{"formula": "Ba2CdWO6", "sg": "No. 225", "case": "lattice parameters set to Ba2MnWO6 values", "xc": "MACE-MPA-0 (machine-learned potential)", "lowest q = 0 optical phonon frequency ν_opt (minus sign if imaginary) [1/cm]": -112.8}
{"formula": "PtAg3Au3In5", "sg": "No. 156", "xc": "r2SCAN meta-GGA", "N(E) within ~0.4 eV of EF [states/eV per atom]": 0.380}